Computed values

We ran AMSET without the carriers' screening of phonons (r²SCAN's bands fitted to HSE06's, with spin-orbit coupling) on pyrite-type CdSe2 and found that its relative contribution of polar optical phonons to electron scattering in the pure crystal at 600 K is 95 %, its n-type power factor anisotropy at 600 K (AMSET, best-axis peak over worst-axis value at the same doping) is 1.0, its maximum n-type power factor along the best axis at 600 K (AMSET) is 17.7 μW/(cm K²), its electron conductivity σ_n at 600 K (10¹⁹ electrons/cm³, AMSET) is 20 S/cm and its electron drift mobility μ computed using AMSET at a carrier density of 10¹⁹ cm⁻³ and 600 K is 12 cm² V⁻¹ s⁻¹.